DFT results

[vdW-DF-C09] cubic barium aluminum tantalate (Fm-3m): volume per atom = 13 Å^3/atom
[PBE+D3(BJ)] trigonal Ga7InSe8 (P3m1), biaxially strained by -4.5% in the (0001) plane: strain energy = 37.19 meV atom⁻¹, mean biaxial stress (tension positive) = -5.674 GPa
[PET-OMAD-S (machine-learned potential)] rhombohedral CNZr2 (R-3m), -2.25% [11-20] uniaxial strain, lateral dimensions fixed: strain energy = 8.564 meV atom⁻¹, uniaxial stress (tension positive) = -10.23 GPa
[GGA-PBE] CoGe (R-3m), +1% biaxial strain in the (11-20) plane, other dimensions held: net magnetic moment μ = 0.2 Bohr magnetons per atom